Within DFT-r2SCAN, KC3H3O4N2·H2O [Pnnm] is found to have a mass per unit volume of 1.86 g/cc, an energy relative to competing phases of 56 meV per atom and an E_coh of 4.66 eV atom⁻¹. Within r²SCAN+rVV10, a Rh2SnAs(011) slab [P2_1/m] is found to have an electron work function of 4.73 eV. Within r²SCAN+rVV10, LiAs3O8 [P2_1/c] is found to have a ΔEf of -1.43 eV atom⁻¹. GaVCl3 [R3c] was studied in r²SCAN+rVV10, without spin-orbit coupling, averaged at 300 K, over all directions, where its avg. mh* equals 7.07 m0. The (111) face of Ba3O(CO4) [I4/mcm] was studied in DFT-r2SCAN, where its surface energy equals 0.61 J/m^2. Within DFT-r2SCAN, a Fe3Ga4(110) slab [C2/m] is found to have an electron work function of 4.48 eV. Zr9GeTe15 [P3m1] was studied in DFT-r2SCAN, where its bulk modulus B equals 27 GPa. The point defect H_i in Tm3Al5O12 [Ia-3d] was studied in DFT-r2SCAN (remark: 4f moments left out), where its interstitial hydrogen binding energy equals -3.13 eV, its volume change on inserting one H atom equals 2.6 Å^3 and its net cell magnetic moment change ΔM for one added H atom equals 1 Bohr magnetons. ScInTeO6 [P321] was studied in DFT-HSE06, where its theoretical smallest direct band-gap energy Eg,dir equals 4.29 eV and its theoretical Eg (with SOC) equals 4.23 eV. ZnBeS2 [I-42d] was studied in r²SCAN+rVV10, where its bulk modulus B equals 90 GPa. Within DFT-r2SCAN, a Co3RuPd2(001) slab [P2_1/m] is found to have a r2SCAN molecular adsorption energy of H2O of -0.32 eV. Within DFT-HSE06, BaAs [P-62m] is found to have a theoretical smallest direct band-gap energy Eg,dir of 1.11 eV and a theoretical Eg (with SOC) of 0.86 eV.